{"compound": "gaseous GaMe2(NHMe)", "system": "name: dimethyl(methylamido)gallium", "method": "ωB97M-V without VV10//ωB97X-D3(BJ)", "remark": "not checked against measurements", "average static electronic dipole polarizability [Å³]": 11.5}